Compound & Space group & Theory & Volume [Å³ per atom] \\
\hline
MgIn$_{5}$ & #65 & r2SCAN & 25 \\
PuMgSnH & #129 & r2SCAN & 20 \\